First-principles data

Compound & Space group & Functional & Electron effective mass [m0] \\
\hline
BaV(PO₄)₂ & #12 & r2SCAN+U & 5.30 \\
FrLiSnF₆ & #149 & DFT (r2SCAN) & 0.65 \\